Calculated properties

r2SCAN run on Pd12InSb3 (P4/mmm) finished: imaginary part of the dielectric constant due to interband transitions at 0.5 eV = 39, imaginary part of the dielectric constant due to interband transitions at 0.75 eV = 29, imaginary part of the dielectric constant due to interband transitions at 1 eV = 38, imaginary part of the dielectric constant due to interband transitions at 1.25 eV = 40, imaginary part of the dielectric constant due to interband transitions at 1.5 eV = 44, imaginary part of the dielectric constant due to interband transitions at 2 eV = 33